First-principles data

TaNbO5 (Pm), -2.25% uniaxial strain along [100]
functional: PBE
remark: doubtful
mean electron mass: 0.52 m_e

Rb₂SrPbBr₆ (P2₁/c), -3.6% [100] uniaxial strain, lateral dimensions fixed
functional: PBE
mean electron mass: 0.39 m_e

Li₅TaO₅ (C2/m)
functional: r²SCAN
remark: doubtful
mean electron mass: 0.95 m_e

SnPF (P3m1)
functional: PBE+D3(BJ)
mean electron mass: 0.56 m_e

ordered In₀.₅Ga₀.₅N (Cm)
functional: PBEsol
mean electron mass: 0.06 m_e

Na₃SrYSe₄ (P4̄3m), in the Na₃CaYSe₄ lattice
functional: r²SCAN
mean electron mass: 1.38 m_e

Mo2Se3Te (P3m1)
functional: PBEsol
mean electron mass: 0.55 m_e

CrAlO₂Cl₂ (Pmm2), +3% [010] uniaxial strain, lateral dimensions fixed
functional: rev-vdW-DF2
mean electron mass: 1.19 m_e

scandium aluminate (R3̄)
functional: LDA
mean electron mass: 2.50 m_e

Rb₅AgTe₃ (P6̄2m), at 4 GPa
functional: PBEsol
mean electron mass: 0.22 m_e

CsKSn2Cl6 (P4/mmm), on the lattice of CsRbSn2Cl6
functional: PBEsol
mean electron mass: 0.14 m_e

Mg₄HfSiO₈ (C2/m)
functional: r²SCAN
mean electron mass: 0.46 m_e

Cs₃LuBr₆ (Fm3̄m)
functional: r²SCAN
mean electron mass: 0.39 m_e

WMoS2Se2 (P3m1), +1% biaxial strain in the (0001) plane
functional: GFN1-xTB (tight binding)
mean electron mass: 0.91 m_e

SnZnO2 (R-3m)
functional: rev-vdW-DF2
mean electron mass: 0.15 m_e

ordered Sb₂Se₁.₅Te₁.₅, 2D sheet, biaxial in-plane strain ε = +3%
functional: PBE+D3(BJ)
mean electron mass: 0.10 m_e